Task: estimate the HSE12s result for a neutral Al vacancy defect in RuCoAl [F-43m] (24-atom supercell).
Answer: mean density of states in a window of roughly ±0.4 eV centred on EF 0.411 states/eV per atom, spin polarization P close to the Fermi level -47.14 %, net spin magnetization integrated over the cell 28.43 μB and maximum local spin moment 2.473 μB

Q: What does PBEsol give for ZrMnZn3Cu [R3m]?
A: The magnetic moment per atom is 0.33 μ_B/atom.

Task: estimate the r²SCAN-L result for a neutral Be vacancy (site 3 of 3) in Be3Nb [R-3m] (48-atom cell, Nb-rich) (remark: doubtful: it includes the strain energy of another functional's geometry).
Answer: defect formation energy 2.31 eV

Task: estimate the HSE12s result for a (010)-oriented surface of SrSnS2 [P2_1/m] (8.3 Å thick).
Answer: calculated minimum direct band gap 1.913 eV